When RbCaCrCl6 (P-31c) is calculated with r2SCAN+U+rVV10, the energy above the ground-state hull is 45 meV/atom and the density ρ is 2.41 g/cc.
We ran r2SCAN shifted to the HSE06 gap with spin–orbit coupling on Sr2MgBiSb (Cmc21) and found that its computed E_onset − Eg is 0.37 eV, its direct absorption edge (α = 10 μm⁻¹) is 2.08 eV, its 589 nm absorption coefficient due to k-conserving transitions is 11 per μm and its η_max of an ideal 0.5 μm thick solar cell (direct transitions only) is 21.4 %.